Simulation summary

r²SCAN+D3(BJ) gives Cd4ZnS4Se [R3m] an electron effective mass of 0.15 m_e. DFT-r2SCAN predicts that LiHgI₃ [C2/m, #12] has an electron effective mass of 0.33 m_e. DFT-r2SCAN predicts that La₃NOSeS [Cm, #8] has an electron effective mass of 0.94 m_e. mBJ gives ScPdAs [F4̄3m, #216] (remark: doubtful) an electron effective mass of 1.21 m_e. WC gives Sr3OS2 [P-3m1] an electron effective mass of 0.44 m_e. WC gives Ba₅SnS₆ [C2/m, #12] (remark: doubtful) an electron effective mass of 0.42 m_e. MVS gives LaPbO₂Cl [I4mm, #107] an electron effective mass of 0.51 m_e. WC predicts that Ba2RuH6 [Fm-3m] has an electron effective mass of 1.14 m_e. BLYP predicts that YGaAl₂N₄ [Pmm2, #25] has an electron effective mass of 0.60 m_e. GAM predicts that ordered InSe₀.₅S₀.₅ [R3m, #160] has an electron effective mass of 0.15 m_e. DFT-PBEsol predicts that ordered Cs₀.₅Na₀.₅SnCl₃ [R3, #146] has an electron effective mass of 1.12 m_e. DFT-r2SCAN predicts that ordered Ga₀.₂Al₀.₈N [R3m, #160] has an electron effective mass of 0.38 m_e. rVV10 predicts that HfMo₂O₈ (hafnium molybdate) [P3̄m1, #164] (remark: doubtful: it relaxed to a cell whose proportions differ from the given one's by over 8%) has an electron effective mass of 0.93 m_e. PBEsol+D3(BJ) predicts that Al4PAs3 [P-4m2] has an electron effective mass of 0.30 m_e. rSCAN gives YLuV₂Se₈ [I4̄, #82] an electron effective mass of 1.22 m_e. TASK gives Pb₆S₃Se₂Te [P3m1, #156] an electron effective mass of 0.41 m_e. vdW-DF-cx predicts that K₄IBrCl₂F₄ [Amm2, #38] has an electron effective mass of 1.43 m_e. DFT-PBEsol predicts that KNa₂MgH₅ [Immm, #71] has an electron effective mass of 0.51 m_e. DFT-r2SCAN gives CaPdF₆ [Fm3̄m, #225] (remark: doubtful) an electron effective mass of 1.75 m_e. BEEF-vdW predicts that Li₄Sr₃SnGeN₆ [Cm, #8] has an electron effective mass of 0.28 m_e. DFT-r2SCAN gives RbH₂PO₃S [Cm, #8] an electron effective mass of 0.44 m_e. DFT-PBEsol predicts that NaGeP [P3m1, #156] has an electron effective mass of 0.25 m_e. rVV10 predicts that CuSbS₄ [C2/c, #15] has an electron effective mass of 0.59 m_e. MS2 gives LiRbNa2S2 [P4mm] an electron effective mass of 0.36 m_e.